Simulation summary

Within HSE06-D3(BJ)//r2SCAN+rVV10, the etch step (*Si)2(*SiF)Si• + NF3(g) → (*Si)2(*SiF)SiF + NF2(g) (the dangling bond taking F from NF3) on F/Si(100)-(2×1) with F-Si-Si-F dimers (simulation cell of 1.18 nm²) (remark: this method missed its lab check on barriers; semilocal DFT tends to lower or remove radicals' barriers) is found to have an activation energy from the adsorbed state of 0.29 eV, a transition state energy E<sub>TS</sub> referenced to the free reactants of 0.16 eV, an E(TS) − E(adsorbed products) of 3.35 eV and an effective barrier (largest energy rise from an earlier to a later state along the pathway, including desorption) of 0.29 eV.

The reaction SiH3CH3(g) → SiH2CH3* + H* (dissociative adsorption) at two bonded surface atoms (bare Ge and bare Ge) on H-covered Si(110) surface, apart from the reacting sites (A = 1.25 nm² per surface cell) was studied in rev-vdW-DF2//r2SCAN+rVV10 (remark: r2SCAN+rVV10 missed its lab check on barriers), where its activation energy from the adsorbed state equals 0.80 eV, its relative energy of the transition state (zero = separated reactants) equals 0.40 eV, its reverse reaction barrier equals 1.87 eV and its overall kinetic barrier (largest cumulative energy climb between any state and a later one) equals 0.80 eV.